Simulation summary

At the B3LYP-D4/C-PCM with 12 explicit outer waters level, [Ti(C2H5NO2)(OH)(H2O)4]²⁺ in aqueous solution (octahedral, doublet, ligand bound by 1 carboxyl O, protonated at amine N; ligand, in any protonation state: glycinate) shows a mean bond length from Ti to the ligand's carboxyl O of 2.033 Å, a mean bond length from Ti to hydroxide of 1.873 Å, a mean bond length from Ti to water of 2.159 Å, a number of hydrogen bonds donated to the outer waters of 10 and a number of hydrogen bonds accepted from the outer waters of 4.